First-principles data

| Compound | Space group | System | Method | Result |
|---|---|---|---|---|
| MgIn2Se4(110) surface | I-4, No. 82 | - | the study of adsorption in HSE06 (starting from r²SCAN+rVV10's structures) | HSE06-calculated hydrogen adsorption energy ΔE_H 0.52 eV |
| Cu11S9 | R3m | (0001) surface | the study of adsorption in HSE06 (starting from r²SCAN's structures) | HSE06-calculated hydrogen adsorption energy ΔE_H 0.16 eV |
| Rb2VSe3(001) surface | Cmcm, No. 63 | - | the study of adsorption in HSE06 (starting from r²SCAN+rVV10's structures) | HSE06-calculated hydrogen adsorption energy ΔE_H 0.32 eV |
| HfGe(310) surface | P2_1/m, No. 11 | - | the study of adsorption in HSE06 (starting from r²SCAN's structures) | HSE06-calculated hydrogen adsorption energy ΔE_H -0.23 eV; HSE06-calculated nitrogen adsorption energy ΔE_N -0.72 eV; difference in adsorption energies (H minus N) at the HSE06 level 0.48 eV |